Calculated properties

1. ZrGe2S2Se4 (C2), constrained to the ZrHf2S2Se4 lattice: r2SCAN+rVV10 (remark: doubtful: the gap is so narrow that the bands may be crossed or inverted) theoretical band gap 0.1 eV
2. barium lead sulfide BaPbS2 (Pm), constrained to the BaSnS2 lattice: HSEsol theoretical band gap 1.8 eV